In<sub>2</sub>TeSe (Ima2) by PET-OMAD-S (machine-learned potential) (remark: doubtful: the cell and its end members may not have kept one structure) → ΔE<sub>mix</sub> vs. I4/mcm InTe and I4/mcm InSe 9.901 meV atom⁻¹